Computed values

Calculations on VCrPd (space group P4/nmm) with r2SCAN with spin–orbit coupling yield a MCA constant of -0.23 MJ/m³ and an E_MCA of -0.030 meV per magnetic atom.
With r2SCAN with spin–orbit coupling, we obtain for Mn3Pd2Pt3 (space group #65) a MCA constant of 0.92 MJ/m³, an E_MCA of 0.23 meV per magnetic atom and a magnetic anisotropy field H_K of 5.7 T.
With r2SCAN with spin–orbit coupling, we obtain for LiVSi2O6 (space group C2/c) a MCA constant of 0.0089 MJ/m³ and an E_MCA of 0.0057 meV per magnetic atom.
Calculations on Ba3Mn2S7 (space group #139) with r2SCAN with spin–orbit coupling yield a MCA constant of -0.31 MJ/m³ and an E_MCA of -0.27 meV per magnetic atom.
Calculations on Y3Fe4B4C3 (space group #139) with r2SCAN with spin–orbit coupling yield a MCA constant of -0.72 MJ/m³ and an E_MCA of -0.19 meV per magnetic atom.
Calculations on Mn2Co4GaSi (space group R-3m) with r2SCAN with spin–orbit coupling yield a MCA constant of 0.016 MJ/m³, an E_MCA of 0.0015 meV per magnetic atom, a magnetic anisotropy field H_K of 0.034 T, a hardness parameter κ of 0.12 and a theoretical limit of the magnetic energy product (BH)_max of 31 kJ/m³.
Calculations on YNbFe2 (space group #123) with r2SCAN with spin–orbit coupling yield a MCA constant of 1.07 MJ/m³ and an E_MCA of 0.24 meV per magnetic atom.
Calculations on CrPd5Bi (space group P4/mmm) with r2SCAN with spin–orbit coupling yield a MCA constant of -1.71 MJ/m³ and an E_MCA of -1.3 meV per magnetic atom.